Simulation summary

Calculations on the surface reaction CCHCHCCCH2CC* + O* ⟶ CCHCHCCCHCC* + OH* on the Ir(211) slab with optB88-vdW//rev-vdW-DF2 (remark: not checked against measurements) yield a reaction energy for separately adsorbed reactants and products of 0.41 eV. Calculations on the C-Si pair (C_O–Si_Hf) in ferroelectric orthorhombic hafnium oxide (ground-state configuration in each charge state) with HSE06 (remark: not checked against measurements) yield a relaxation volume for q = +1, E_F at the VBM of -0.9 Å3 and a defect relaxation volume in charge state +1 at E_F = E_CBM of 0.5 Å3.